Relaxed structures from a DFT study of interstitial O at the threading screw (c-type) dislocation in AlN (P63mc)

They can include metastable forms and reference structures, such as a clean host or a free molecule. Learned potentials proposed many of the starting structures, and made any amorphous part.

The defect in the dipole's cell (Al336N336O, charge +2), relaxed in r2SCAN:
673
Lattice="17.0646 -18.8737 2.4891 20.2065 18.8737 -2.4891 0 0 9.9566" pbc="T T T"
N 17.372 11.692 -1.379
N 26.645 11.673 -1.395
N 15.833 14.37 -1.441
N 20.453 11.707 -1.23
N 23.55 11.698 -1.234
N 18.894 14.432 -1.173
Al 14.233 9.895 -1.053
N 21.999 14.415 -1.086
Al 28.233 7.177 -0.918
Al 15.794 12.57 -0.905
N 20.434 17.13 -0.874
Al 15.799 7.229 -0.832
Al 17.348 9.898 -0.793
Al 26.672 9.878 -0.83
Al 25.108 7.195 -0.676
Al 20.447 9.901 -0.66
Al 23.556 9.897 -0.67
Al 18.892 12.604 -0.675
Al 25.118 12.582 -0.671
Al 18.893 7.201 -0.639
Al 21.998 7.202 -0.584
Al 22.004 12.596 -0.595
Al 17.321 15.308 -0.634
Al 17.339 4.51 -0.541
Al 20.447 15.294 -0.456
Al 20.439 4.506 -0.424
Al 23.548 4.505 -0.43
Al 18.889 1.813 -0.197
Al 21.989 1.811 -0.156
Al 25.107 1.801 -0.187
Al 28.253 1.717 -0.093
N 4.926 4.519 -0.129
Al 1.823 0.89 0.041
Al 32.831 1.068 -0.04
Al 17.309 -0.878 0.121
Al 20.427 -0.88 0.124
Al 4.909 0.889 0.062
Al 36.002 0.886 0.06
N 7.987 4.626 0.08
Al 14.115 -0.923 0.215
Al 23.538 -0.878 0.19
Al 7.945 0.931 0.234
N 9.335 2.083 0.163
N 32.86 4.525 0.262
Al 26.644 -0.913 0.381
N 9.602 7.219 0.388
Al 15.766 -3.58 0.513
Al 6.465 3.603 0.46
N 11.157 9.902 0.526
N 11.066 -4.511 0.615
N 29.788 -4.506 0.615
Al 25.082 -3.584 0.57
O 29.6 0.576 0.556
N 11.161 4.515 0.578
Al 11.062 1.498 0.67
N 12.711 7.212 0.746
Al 12.665 -3.533 0.84
N 29.727 4.44 0.85
Al 7.985 6.358 0.794
N 14.26 9.902 0.848
Al 26.625 -6.302 0.886
Al 28.151 -3.66 0.936
N 31.403 -1.88 0.904
Al 29.725 -1.18 0.925
Al 9.453 3.78 0.869
N 12.869 1.966 1.04
Al 31.389 3.564 0.991
N 28.202 7.174 0.978
N 15.814 12.601 0.993
N 7.976 -4.493 1.062
N 14.278 4.559 1.097
N 15.816 7.215 1.069
N 17.362 9.905 1.106
N 26.64 9.869 1.07
Al 11.132 -6.29 1.203
Al 29.742 -6.3 1.23
N 9.558 -1.741 1.219
Al 11.12 6.311 1.155
N 25.072 7.203 1.219
N 20.447 9.905 1.241
N 23.539 9.904 1.23
N 18.904 12.622 1.226
N 25.094 12.596 1.231
N 4.899 -4.475 1.336
N 26.591 4.531 1.275
N 18.897 7.189 1.261
N 21.988 7.193 1.317
Al 12.674 9.002 1.296
N 21.997 12.613 1.305
N 17.35 15.341 1.264
Al 9.576 -8.999 1.367
N 17.339 4.478 1.359
Al 29.792 6.275 1.388
Al 14.233 11.686 1.419
N 20.452 15.321 1.443
Al 9.564 -3.62 1.515
Al 31.307 -3.642 1.457
N 6.428 -1.774 1.513
N 34.368 -1.697 1.477
N 20.431 4.481 1.476
N 23.524 4.489 1.47
Al 28.227 8.984 1.529
Al 8.018 -6.303 1.571
N 3.345 -1.762 1.632
N 15.76 1.75 1.596
Al 12.701 3.685 1.556
Al 14.235 6.348 1.568
Al 15.789 9.009 1.599
Al 15.791 14.373 1.627
N 18.864 1.773 1.704
N 21.949 1.778 1.744
N 24.971 1.784 1.703
Al 26.638 6.34 1.745
Al 17.345 11.69 1.699
Al 26.654 11.655 1.687
N 27.867 1.898 1.76
Al 17.329 6.301 1.818
Al 18.891 8.995 1.792
Al 25.096 9.002 1.764
Al 20.445 11.698 1.845
Al 23.551 11.695 1.844
Al 6.469 -3.607 1.909
N 1.797 0.937 1.94
N 32.613 1.13 1.879
Al 15.764 3.609 1.925
Al 28.133 3.717 1.857
Al 20.434 6.302 1.941
Al 23.538 6.311 1.927
Al 21.993 9.002 1.852
Al 18.89 14.396 1.899
Al 3.357 -3.593 2.047
N 17.301 -0.929 2.016
N 20.429 -0.92 2.025
Al 32.782 -0.807 1.979
N 4.903 0.936 1.967
N 35.928 0.958 1.953
Al 22.002 14.389 1.99
N 14.091 -0.977 2.134
N 23.551 -0.92 2.095
N 7.945 0.941 2.097
Al 18.869 3.606 2.105
Al 25.073 3.624 2.083
Al 7.888 -0.886 2.209
Al 10.679 -0.727 2.195
Al 14.125 0.949 2.199
Al 21.971 3.61 2.153
Al 20.45 17.08 2.205
N 18.884 -14.363 2.304
N 18.872 -3.608 2.285
N 21.992 -3.604 2.312
Al 1.799 -0.899 2.322
Al 4.896 -0.905 2.309
N 26.676 -0.929 2.264
Al 35.948 -0.889 2.275
Al 29.166 0.71 2.332
N 15.768 -14.354 2.396
N 15.751 -3.619 2.409
Al 17.3 0.912 2.361
Al 20.4 0.914 2.417
N 10.97 0.99 2.425
N 6.479 3.628 2.366
N 17.324 -11.678 2.511
N 20.436 -11.667 2.475
N 18.879 -8.981 2.525
N 17.319 -6.298 2.508
N 20.433 -6.286 2.455
N 25.107 -3.605 2.47
Al 23.463 0.92 2.454
Al 26.407 0.917 2.452
N 23.531 -11.631 2.593
N 15.767 -9.002 2.647
N 21.987 -8.964 2.554
N 23.551 -6.285 2.552
Al 3.363 1.791 2.639
N 14.203 -11.678 2.711
N 25.106 -8.976 2.729
N 14.207 -6.344 2.711
N 12.637 -3.687 2.744
Al 15.737 -1.767 2.747
Al 18.864 -1.779 2.695
Al 21.975 -1.78 2.73
Al 34.365 1.805 2.659
N 9.557 3.702 2.727
N 8.029 6.336 2.694
Al 17.347 -15.283 2.837
Al 20.439 -15.286 2.827
N 26.657 -6.302 2.785
N 28.195 -3.643 2.835
N 29.723 -1.027 2.781
Al 6.441 1.792 2.753
N 12.642 -9.001 2.92
Al 20.426 -4.472 2.939
Al 25.084 -1.782 2.866
N 31.308 3.65 2.928
Al 4.92 4.495 2.946
Al 14.273 -15.266 3.029
Al 18.892 -12.585 3.02
Al 17.325 -4.476 2.987
Al 23.527 -4.475 3.032
Al 9.494 1.854 3.028
Al 15.795 -12.578 3.136
Al 21.982 -12.576 3.065
N 11.083 -11.699 3.073
Al 20.435 -9.876 3.107
Al 18.884 -7.177 3.084
Al 21.978 -7.168 3.109
N 11.085 -6.31 3.103
N 29.778 -6.282 3.13
N 11.161 6.286 3.056
Al 17.343 -9.888 3.151
Al 23.521 -9.858 3.218
Al 15.792 -7.202 3.211
Al 14.241 -4.539 3.194
Al 7.984 4.53 3.211
N 12.709 8.982 3.197
Al 14.238 -9.884 3.349
N 9.538 -9.001 3.265
Al 25.075 -7.184 3.278
Al 26.606 -4.51 3.285
N 31.337 -3.57 3.348
Al 12.726 -1.961 3.328
Al 28.18 -1.848 3.255
Al 32.922 4.532 3.301
N 29.755 6.296 3.289
N 14.267 11.677 3.32
Al 12.697 -12.566 3.439
N 9.425 -3.729 3.385
N 28.197 8.983 3.43
Al 26.635 -9.869 3.462
Al 12.681 -7.202 3.502
N 7.96 -6.336 3.472
Al 31.269 1.947 3.503
N 12.67 3.525 3.455
N 14.25 6.278 3.463
Al 9.569 7.2 3.46
N 15.811 8.982 3.499
N 15.865 14.335 3.524
Al 28.186 -7.184 3.565
N 26.604 6.357 3.645
Al 11.122 9.89 3.606
N 17.377 11.673 3.598
N 26.636 11.667 3.589
Al 11.127 -9.895 3.673
Al 11.101 -4.514 3.68
Al 29.738 -4.504 3.689
N 28.109 3.83 3.717
Al 11.075 4.503 3.677
N 17.349 6.273 3.718
N 18.908 8.979 3.693
N 25.078 9.005 3.665
N 20.459 11.697 3.747
N 23.547 11.706 3.745
N 6.43 -3.576 3.819
N 10.966 -1.376 3.799
N 15.785 3.566 3.816
N 20.444 6.279 3.842
N 23.535 6.289 3.83
Al 12.663 7.196 3.837
N 21.996 8.991 3.754
N 18.923 14.397 3.802
Al 9.569 -7.209 3.867
N 3.341 -3.566 3.947
N 32.846 -0.733 3.907
N 29.568 1.369 3.935
Al 29.786 4.554 3.938
Al 14.227 9.883 3.928
N 22.01 14.412 3.892
Al 31.251 -1.794 3.958
N 18.884 3.577 4.004
N 25.087 3.594 3.995
Al 28.221 7.211 4.044
N 7.908 -0.866 4.058
N 14.118 0.867 4.114
N 21.982 3.58 4.054
Al 15.774 7.194 4.147
Al 15.802 12.547 4.073
N 20.471 17.113 4.105
Al 7.968 -4.593 4.178
Al 9.289 -2.054 4.201
N 1.797 -0.867 4.221
N 4.885 -0.871 4.208
N 35.961 -0.853 4.168
Al 14.194 4.491 4.151
Al 17.342 9.88 4.186
Al 26.662 9.882 4.152
N 17.302 0.878 4.253
N 20.417 0.885 4.316
N 26.519 0.88 4.304
Al 12.447 1.767 4.268
Al 18.881 7.193 4.339
Al 25.079 7.24 4.308
Al 20.443 9.895 4.32
Al 23.546 9.909 4.311
Al 18.901 12.582 4.306
Al 25.117 12.588 4.308
Al 17.362 15.25 4.348
Al 4.902 -4.498 4.414
N 23.504 0.89 4.355
Al 27.902 2.1 4.374
Al 17.307 4.498 4.435
Al 26.592 4.641 4.399
Al 21.985 7.205 4.396
Al 22.004 12.596 4.384
Al 34.376 -1.786 4.514
N 3.393 1.821 4.538
Al 23.526 4.518 4.542
Al 20.462 15.283 4.525
Al 6.436 -1.804 4.649
N 15.803 -1.824 4.643
N 18.893 -1.807 4.595
N 22.008 -1.803 4.63
Al 15.697 1.805 4.614
N 34.441 1.859 4.551
Al 20.422 4.506 4.553
N 20.434 -15.252 4.727
N 17.32 -15.244 4.734
Al 3.351 -1.8 4.716
N 6.528 1.817 4.654
N 20.444 -4.489 4.84
N 25.152 -1.797 4.765
Al 18.847 1.813 4.775
Al 21.95 1.82 4.834
Al 25.025 1.837 4.844
N 4.95 4.511 4.849
N 14.208 -15.221 4.91
N 18.885 -12.567 4.92
N 17.332 -4.505 4.887
N 23.565 -4.485 4.934
N 9.709 1.864 4.886
N 15.77 -12.564 5.036
N 21.994 -12.559 4.967
N 20.442 -9.872 5.008
N 18.888 -7.187 4.985
N 22 -7.174 5.01
Al 1.838 0.894 5.014
Al 36.02 0.903 4.993
Al 17.321 -17.074 5.118
N 17.334 -9.889 5.051
N 23.549 -9.861 5.117
N 15.789 -7.228 5.11
N 14.266 -4.617 5.09
Al 17.342 -0.88 5.088
Al 20.435 -0.879 5.102
Al 4.948 0.887 5.05
Al 33.041 0.863 5.137
N 8.066 4.526 5.102
N 14.213 -9.883 5.249
N 25.111 -7.187 5.178
N 26.665 -4.509 5.182
N 12.91 -2.078 5.162
N 28.312 -1.816 5.177
Al 14.3 -0.926 5.239
Al 23.542 -0.874 5.165
Al 8.14 0.926 5.162
N 32.891 4.566 5.21
N 12.66 -12.552 5.33
Al 26.656 -0.836 5.342
Al 18.892 -14.384 5.382
N 26.669 -9.877 5.361
N 12.651 -7.212 5.405
Al 18.886 -3.574 5.365
Al 21.986 -3.572 5.392
N 9.616 7.209 5.358
Al 15.799 -14.38 5.484
N 28.225 -7.192 5.466
Al 20.436 -6.269 5.535
Al 15.79 -3.594 5.475
N 31.486 1.96 5.457
Al 6.489 3.587 5.455
N 11.158 9.901 5.504
Al 17.349 -11.685 5.59
Al 20.439 -11.677 5.553
N 11.097 -9.895 5.573
Al 18.891 -8.977 5.603
Al 21.983 -8.966 5.635
Al 17.342 -6.283 5.583
Al 23.537 -6.27 5.631
N 11.087 -4.508 5.58
N 29.792 -4.512 5.591
Al 25.086 -3.569 5.557
N 11.183 4.51 5.57
Al 23.522 -11.66 5.681
Al 15.803 -8.999 5.728
Al 11.18 -1.501 5.655
N 12.707 7.203 5.733
Al 14.252 -11.67 5.794
Al 25.084 -8.978 5.809
N 9.539 -7.208 5.768
Al 14.27 -6.347 5.805
Al 29.74 1.264 5.754
Al 9.587 3.533 5.792
Al 8.026 6.303 5.765
N 14.26 9.9 5.826
Al 26.63 -6.295 5.867
Al 12.797 -3.772 5.875
Al 28.163 -3.639 5.896
N 31.453 -1.928 5.868
N 29.818 4.48 5.872
N 28.209 7.181 5.949
Al 12.686 -8.991 5.998
N 9.371 -1.963 6.014
Al 31.471 3.706 6.033
N 14.266 4.491 6.034
N 15.809 7.198 6.042
N 15.822 12.592 5.972
N 7.965 -4.554 6.083
Al 11.118 6.291 6.146
N 17.362 9.897 6.084
N 26.652 9.889 6.052
Al 11.141 -11.667 6.153
Al 11.131 -6.302 6.168
Al 29.738 -6.306 6.212
Al 29.799 -1.351 6.223
N 12.678 1.736 6.206
N 18.9 7.188 6.24
N 25.093 7.198 6.21
N 20.451 9.904 6.221
N 23.547 9.905 6.212
N 18.907 12.62 6.208
N 25.106 12.606 6.208
Al 9.579 -8.989 6.345
N 4.901 -4.468 6.315
N 28.102 1.885 6.262
N 17.342 4.482 6.337
N 26.644 4.52 6.301
N 21.996 7.191 6.297
Al 12.676 8.996 6.276
N 22.004 12.613 6.285
N 17.356 15.342 6.256
Al 31.345 -3.702 6.414
N 34.46 -1.799 6.417
N 23.547 4.479 6.444
Al 29.798 6.303 6.375
Al 14.233 11.686 6.397
N 20.459 15.318 6.424
Al 9.543 -3.679 6.544
N 6.479 -1.744 6.546
N 15.813 1.779 6.518
Al 12.68 3.619 6.488
N 20.444 4.48 6.455
Al 14.229 6.305 6.522
Al 28.233 8.991 6.506
Al 8.012 -6.339 6.573
N 3.37 -1.761 6.617
Al 15.786 8.998 6.573
Al 15.804 14.357 6.622
N 18.89 1.776 6.676
N 21.995 1.779 6.732
N 25.118 1.775 6.738
Al 25.109 9.007 6.746
Al 17.348 11.683 6.679
Al 26.677 11.687 6.665
Al 28.209 3.623 6.789
Al 17.332 6.302 6.797
Al 26.666 6.334 6.751
Al 18.894 8.994 6.771
Al 21.999 9.001 6.832
Al 20.449 11.699 6.826
Al 23.562 11.699 6.822
Al 6.477 -3.6 6.889
N 1.852 0.934 6.914
N 4.958 0.937 6.945
N 36.063 0.947 6.892
Al 15.773 3.614 6.903
Al 20.44 6.301 6.92
Al 23.549 6.307 6.905
Al 18.893 14.399 6.883
N 17.348 -17.04 7.01
Al 3.366 -3.591 7.03
Al 32.941 -0.996 7.045
N 17.343 -0.927 6.995
N 20.449 -0.918 7.003
N 33.195 0.818 6.957
Al 22.012 14.391 6.969
N 14.295 -0.942 7.106
N 23.565 -0.917 7.061
N 8.162 0.981 7.083
Al 18.88 3.608 7.08
Al 21.989 3.611 7.137
Al 25.101 3.625 7.078
Al 8.114 -0.94 7.157
N 26.701 -0.89 7.231
Al 35.994 -0.9 7.235
N 30.23 0.22 7.205
Al 11.582 0.706 7.19
Al 14.362 0.886 7.213
Al 20.457 17.082 7.178
N 18.894 -14.364 7.283
N 18.886 -3.607 7.266
N 22.002 -3.6 7.292
Al 1.826 -0.901 7.301
Al 4.938 -0.903 7.292
Al 17.344 0.915 7.335
N 15.778 -14.358 7.383
N 20.441 -6.289 7.435
N 15.773 -3.622 7.381
N 11.265 -1.009 7.424
Al 20.433 0.916 7.395
Al 23.544 0.92 7.428
Al 26.73 0.99 7.413
N 6.503 3.626 7.351
N 17.331 -11.678 7.491
N 20.447 -11.671 7.454
N 18.885 -8.984 7.504
N 21.998 -8.972 7.535
N 17.327 -6.301 7.485
N 23.558 -6.282 7.531
N 25.121 -3.585 7.453
Al 31.565 1.456 7.538
N 23.556 -11.66 7.578
N 15.774 -8.997 7.629
Al 3.404 1.791 7.614
N 14.219 -11.662 7.693
N 25.114 -8.976 7.707
N 14.224 -6.331 7.705
N 12.694 -3.702 7.734
Al 18.889 -1.778 7.678
Al 21.992 -1.774 7.709
Al 6.52 1.775 7.688
Al 34.585 1.773 7.701
N 9.616 3.687 7.697
N 8.044 6.348 7.656
Al 17.357 -15.284 7.819
Al 20.454 -15.286 7.804
N 26.668 -6.287 7.762
N 28.227 -3.585 7.781
Al 15.807 -1.784 7.769
Al 25.101 -1.748 7.83
N 12.648 -8.992 7.898
Al 20.436 -4.473 7.918
Al 4.934 4.49 7.928
Al 14.269 -15.274 7.981
Al 18.899 -12.586 7.999
Al 21.994 -12.584 8.048
Al 17.338 -4.482 7.963
Al 23.539 -4.468 8.011
Al 12.751 -1.855 8.037
N 11.166 6.311 8.046
Al 15.801 -12.578 8.113
N 11.098 -11.679 8.056
Al 17.347 -9.888 8.132
Al 20.442 -9.88 8.086
Al 18.89 -7.179 8.063
Al 21.987 -7.171 8.088
N 11.09 -6.286 8.07
N 29.776 -6.274 8.11
N 29.826 -0.981 8.059
N 31.356 3.444 8.079
Al 8.014 4.546 8.141
Al 23.535 -9.873 8.195
N 9.546 -8.984 8.247
Al 15.802 -7.199 8.199
Al 14.27 -4.524 8.222
N 12.714 8.998 8.175
Al 14.244 -9.875 8.33
Al 25.084 -7.18 8.255
Al 26.629 -4.487 8.255
N 31.362 -3.603 8.313
Al 28.109 -1.784 8.255
Al 9.529 1.965 8.287
Al 32.985 4.489 8.344
N 29.747 6.203 8.277
N 14.27 11.686 8.296
Al 12.715 -12.545 8.407
Al 26.639 -9.879 8.439
N 9.576 -3.528 8.441
N 12.825 3.728 8.357
N 14.291 6.335 8.423
Al 9.571 7.208 8.443
N 28.202 8.953 8.407
Al 12.684 -7.193 8.476
Al 28.188 -7.183 8.546
N 8 -6.278 8.469
N 15.822 9.004 8.473
Al 11.149 4.521 8.637
N 26.654 6.255 8.643
N 25.097 8.978 8.643
Al 11.124 9.894 8.583
Al 11.133 -9.884 8.656
Al 11.171 -4.499 8.678
Al 29.74 -4.492 8.671
N 28.197 3.411 8.713
N 17.362 6.285 8.699
N 18.912 8.987 8.671
N 22.001 8.99 8.732
N 6.46 -3.561 8.78
N 11.286 1.372 8.779
N 15.817 3.58 8.812
N 20.454 6.28 8.82
N 23.547 6.274 8.803
Al 12.681 7.214 8.802
Al 9.586 -7.19 8.858
N 3.358 -3.565 8.928
N 32.861 -0.8 8.931
Al 29.742 4.431 8.93
Al 31.375 -1.875 9.012
N 18.905 3.578 8.979
N 21.999 3.578 9.035
N 25.094 3.561 8.971
Al 8.047 -4.486 9.136
N 8.12 -0.861 9.072
N 35.969 -0.851 9.138
N 14.342 0.868 9.059
Al 9.785 -1.764 9.233
N 1.813 -0.87 9.2
N 4.936 -0.87 9.186
N 17.363 0.879 9.234
Al 12.96 2.06 9.186
Al 14.277 4.6 9.15
N 26.717 0.843 9.339
N 20.447 0.882 9.291
N 23.552 0.873 9.317
N 31.442 2.289 9.258
Al 26.67 4.476 9.349
Al 4.93 -4.486 9.39
Al 34.389 -1.762 9.534
N 3.365 1.821 9.513
Al 6.538 -1.798 9.566
N 18.872 -1.805 9.579
N 22.001 -1.802 9.611
N 6.448 1.832 9.583
N 34.462 1.85 9.596
N 20.452 -15.251 9.704
N 17.343 -15.249 9.719
Al 3.381 -1.799 9.687
N 15.729 -1.81 9.671
N 25.128 -1.806 9.737
Al 15.808 1.812 9.657
N 20.435 -4.489 9.818
N 14.231 -15.262 9.881
N 18.887 -12.564 9.899
N 21.999 -12.563 9.947
N 17.309 -4.498 9.866
N 23.557 -4.49 9.911
N 12.545 -1.861 9.896
N 15.77 -12.567 10.011
N 17.325 -9.882 10.031
N 20.439 -9.871 9.987
N 18.878 -7.183 9.964
N 21.994 -7.174 9.987
Al 17.388 -17.083 10.101
N 23.548 -9.861 10.092
N 15.763 -7.203 10.096
N 14.188 -4.522 10.113
N 28.204 -1.93 10.113
N 14.203 -9.893 10.229
N 25.106 -7.191 10.154
N 26.66 -4.528 10.152
N 12.652 -12.611 10.307
N 26.669 -9.873 10.34
Al 18.873 -3.574 10.342
Al 18.907 -14.381 10.361
N 12.634 -7.212 10.375
N 28.225 -7.19 10.445
Al 21.98 -3.573 10.368
Al 15.815 -14.381 10.453
Al 20.441 -11.677 10.531
Al 20.43 -6.269 10.512
Al 17.346 -11.682 10.568
N 11.091 -9.926 10.557
Al 18.886 -8.975 10.582
Al 21.982 -8.966 10.611
Al 17.329 -6.276 10.566
Al 23.532 -6.274 10.608
Al 23.529 -11.659 10.65
Al 15.788 -8.988 10.707
Al 14.246 -11.684 10.771
Al 25.082 -8.979 10.785
N 9.542 -7.21 10.755
Al 14.227 -6.298 10.777
Al 12.676 -8.995 10.977
Al 11.129 -11.712 11.137
N 17.329 -17.052 12.004
